Computed values

DFT-r2SCAN gives the (101) surface of AcGaSi [Cmcm] a specific surface energy of 0.8 J m-2.

DFT-PBEsol gives Ce in a {Ca₉Lu₃}[Al₈](Si₉Al₃)O₄₈ host a unit-cell parameter of the host of 11.851 Å.

DFT-r2SCAN gives Ba1 Ca2 N2 [P-3m1, No. 164] a formation enthalpy of -0.8 eV atom⁻¹.

r2SCAN gives MoS₂ containing 10^19.5 Nb atoms/cm³, grown at 1100 °C and anion richness 1 (0 = anion-poor, 1 = anion-rich) (remark: an upper limit) a common logarithm of the compensating charge per cubic centimetre of 12.

DFT-r2SCAN gives Al3 Co1 O6 [Pc, No. 7] a bulk modulus B of 260 GPa.

r2SCAN+rVV10 predicts that Ga1 Li1 S4 Sn1 [I-4, No. 82] has a total magnetic moment per atom of 0.0 μB/atom.

PET-OMat, on slabs that it relaxed and DFT didn't gives F5 Pt1 Rh1 [C2/c, No. 15] (face: (1 0 0)) a ⟨γ⟩_Wulff (MLIP-only slab relaxation) of 0.61 J m-2, an area fraction of the dominant facet family in the Wulff shape (slabs relaxed by MLIP only) of 26 %, a flatness of the Wulff construction from ML-relaxed slabs without DFT relaxation of 1.32, an equilibrium morphology elongation from slabs optimized solely with a machine-learned force field of 1.37, a Wulff particle sphericity Ψ (slabs relaxed by MLFF only) of 0.91 and a fraction of the equilibrium crystal shape covered by {100} facets, from slabs relaxed only with a machine-learned potential of 20 %.

PBEsol predicts that In2O3: In2O3 with 1 N and 2 H added, in charge state −1, structure 8bd904 has an E − E_start of -2.94 eV.